DFT results

According to PET-OMat-S (machine-learned potential), Ge3Si11 [R3m, No. 160] (under uniaxial strain of +2.4% in the [1-100] direction, other dimensions fixed) (remark: without LO-TO splitting) has a top zone-centre optical mode of 483 1/cm.
According to r2SCAN, Nb2CuC [R-3m] (on the lattice of Nb2AuC) (remark: without LO-TO splitting) has a top zone-centre optical mode of 602 1/cm.